DFT-r2SCAN gives monoclinic KLi2RhF6 (C2/c, monoclinic) an electron effective mass along a direction 11° from [10−1] of 2.8 m_0, a b-axis electron effective mass of 3.4 m_0 and an effective electron mass at 24° to the ab-plane normal of 22 m_0.

DFT-r2SCAN gives orthorhombic MgZnAl4 (Pmmm, orthorhombic) an atomic volume of 16.8 Å³/atom.

DFT-r2SCAN gives monoclinic FeIr2Pt (P2/m, monoclinic) a DOS(EF) of 0.73 per eV per atom.

DFT-r2SCAN predicts that monoclinic TiPd2Au4 (C2/m, monoclinic) has a Fermi-level DOS including spin-orbit effects of 0.50 per eV per atom.